crystal	symmetry	theory	result
MoCrAl3Si	C2	r²SCAN	cohesive energy (E_coh) 4.32 eV per atom; D(EF) 0.421 per eV per atom
La23Zr	P63/mcm	r²SCAN	cohesive energy (E_coh) 3.98 eV per atom
Hf11Au6N6	Pmmn	r²SCAN	cohesive energy (E_coh) 6.44 eV per atom; D(EF) 0.28 per eV per atom
CsCuTiSeS2	Cmc21	r²SCAN+rVV10	cohesive energy (E_coh) 4.37 eV per atom